- vapor-phase conversion of WOF4 and SiH2I2 into WOF3I and SiH2FI by exchange of ligands: ωB97X-D3(BJ) new W–I bond length in the first product 2.61 Å, first-product Mayer bond order for the newly created W–I bond 1.15, Hirshfeld atomic charge of tungsten in product 1 0.86 e, Si-F distance (new bond, second product) 1.60 Å, Mayer bond order of the second product's new silicon–fluorine bond 1.11, Si Hirshfeld charge (product 2) 0.39 e